Q: What does HSE06 give for LaO4RbTi (P4/nmm)?
A: The calculated electronic band gap is 4.06 eV.

Task: estimate the r2SCAN result for F6Mg2NaTl (R3).
Answer: theoretical density 5.08 g/cc, E_compound − E_competing phases 36 meV/atom and E_coh 4.44 eV atom⁻¹

Q: What does r²SCAN, of the electrons alone, at long wavelengths give for CsLuF4 (Cmcm)?
A: The index of refraction is 1.442 and the optical anisotropy Δn is 0.019.

Task: estimate the PBEsol, from the optical spectrum result for Pb3S4Zn4 (P3m1) (wavelength: 555, thickness: 200).
Answer: Drude plasma frequency 3.45 eV

Q: What does r2SCAN give for Be8P8Sc3 (P-3m1)?
A: The volume per atom is 14.8 Å³ per atom.

Q: What does r2SCAN give for FeLi4O5 (I4/m)?
A: The maximum local moment m_max is 2.46 μ_B, the magnetization is 0.63 T, the absolute DOS spin polarization at E_F is 81 % and the energy change from FM to the most stable non-FM ordering is 35 meV per magnetic atom.

Q: What does r2SCAN give for ordered CaMg1.5Hg1.5 (P63/mcm) (spin-unpolarized)?
A: The volume per atom is 26.9 Å³ per atom.

Q: What does PBEsol give for Au2NaP2Sr (P-3m1)?
A: The smallest principal value of the phonon-limited resistivity tensor at 300 K is 11.84 μΩ-cm, the ratio of the resistivity along the least conductive direction to that along the most conductive is 182.57, the Ziman resistivity ρ_e-ph at T = 77 K is 2.98 μΩ-cm, the temperature coefficient of the phonon-limited resistivity at 300 K is 0.37 % per K, the Drude relaxation time at 300 K is 16.9 fs and the DFT-PBEsol intraband plasma frequency is 4.05 eV.